Calculated properties

- SiH3N(CH3)2 adsorbed on Si-terminated NiSi2(111) precovered with 8.7 Cl per nm², 1.15 nm² cell: rev-vdW-DF2 (remark: the surface itself rearranges) C-N bond length of the adsorbed species 1.45 Å, N-Si bond length of the adsorbed species 1.74 Å, maximum Si-H bond length within the adsorbate 1.50 Å